r2SCAN run on InGaZnO₄ (amorphous), Ga atom (bonded to 4 O; 3.71 Å from the defect) at an O vacancy holding two H (charge +2; as one H on metal and a hydroxyl; the missing O was bonded to 2 In, 1 Ga and 1 Zn; nearest metals Ga at 2.0 Å, In at 2.2 Å, Zn at 2.5 Å, In at 2.5 Å and Zn at 3.2 Å) (remark: not checked against measurements; a learned potential made the glass; without the cell's charged background, about 0.2 eV higher per unit of positive charge; with the core hole its sign may differ) finished: initial-state Ga 1s core-level shift (CLS) from the mean Ga binding energy in the defect-free film = 0.06 eV, change in the atom's initial-state Ga 1s binding energy on introducing the defect = 0.10 eV